DFT results

| Formula | Space group | System | Theory | Remark | Result |
|---|---|---|---|---|---|
| Al3InSb2As2 | C2 | sulfur atom occupying an antimony lattice site, 1 in 8 | GGA-PBE | doubtful | net magnetic moment of the simulation cell (spin only) 0.322 Bohr magnetons; maximum local spin moment 0.021 Bohr magnetons |
| InBP2 (11-20) | P3m1 | 7.3 Å film | PBE+D3(BJ) | - | E_vac − E_CBM 4.24 eV |